DFT results

Q: What does harmonic transition-state theory on rev-vdW-DF2 give for the reaction CHCHCHCHCH* → CHCHCHCHC* + H* on Ru(0001) (remark: this method missed its lab check on barriers)?
A: The log10 of the rate constant of the forward reaction in s⁻¹ at 200 °C is 12.3, the log10 of the rate constant of the forward reaction in s⁻¹ at 300 °C is 12.5, the log10 of the rate constant of the forward reaction in s⁻¹ at 400 °C is 12.6 and the log₁₀(k_−1/s⁻¹), reverse step, per site with θ = 1 for each reacting adsorbate, T = 300 °C is 7.7.

Q: What does HSE06 (relaxed in HSE06) give for a-Ga2O3 containing one V_O (realization no. 1 of the 180-atom cell) (remark: a learned potential made the glass; not checked against measurements)?
A: The activation energy for long-range migration out of the deepest trap site, charge +2 is 2.03 eV.

Q: What does rev-vdW-DF2 give for Sc substituting for W in free-standing monolayer 2H-WSe2 (remark: a lower bound, as the guest's own compounds aren't counted; not checked against measurements)?
A: The formation energy of the neutral defect (W-rich, Sc from hcp Sc) is -0.41 eV and the formation energy of the neutral defect (Se-rich, Sc from hcp Sc) is -1.89 eV.

Q: What does HSE06 hybrid DFT give for a C dangling bond (backed by three Si) with added H near the interface of nitrided SiO2 on the polar faces of 4H-SiC (1.0 Å into the 4H-SiC from interface 2, the C face, (000-1), of 4H-SiC against nitrided SiO2) (remark: one site in one model; a lower structure may be missing; this method missed its lab check)?
A: The H binding energy at fixed charge state q = 0 (free-atom reference, positive = bound) is 4.32 eV, the binding energy relative to an isolated H atom (positive if bound) with the Fermi level at the 4H-SiC valence band maximum is 4.32 eV, the energy cost of removing the bound H as a free atom with E_F at mid-gap of 4H-SiC is 4.32 eV and the E_b vs. free H atom (E_F = E_c of 4H-SiC, > 0 if bound) is 2.89 eV.

Task: estimate the DFT (PBEsol) result for the band of the antisymmetric C-H stretch of CH3 bonded to Ge (2 modes per cell) at the reacting site after the step SiH3CH3(g) → SiH3* + CH3* (at the two atoms of one dimer (bare Ge and bare Ge)) on otherwise H-terminated Si(001)-2×1 (cell covering 2.4 square nanometres) (remark: the product may have lower forms).
Answer: intensity-weighted band centre (harmonic) 3061 1/cm

Q: What does PBE0-D3(BJ) on r2SCAN+rVV10 geometries give for one N2 molecule in amorphous Si4O5N2 (at one cell's bottleneck, in a ring of 6 Si, 3 N and 3 O atoms, centred 1.89 Å from the nearest atom of the undisturbed glass, closest contact N to O 2.50 Å) (remark: not checked against measurements; a learned potential made the glass)?
A: The energy barrier for permeation from the gas phase to the highest saddle point on the most favourable path through the glass is 1.47 eV and the migration energy E_m (deepest site to the peak of the lowest-barrier path across the glass) is 1.76 eV.

Q: What does ωB97M-V//ωB97X-D3(BJ) give for the gas-phase dissociation TeCl(OiPr)⁻ → Te(OiPr) + Cl⁻ (remark: not checked against measurements)?
A: The E_diss at 0 K is 1.10 eV.

Q: What does r2SCAN+rVV10//rev-vdW-DF2 give for H transfer from adsorbed Cp to the Co/Si-terminated CoSi2(110) surface to form cyclo[CCHCHCHCH]* and H* (remark: the same calculation in rev-vdW-DF2 missed its lab check)?
A: The transition-state energy relative to the adsorbed reactant is 1.17 eV.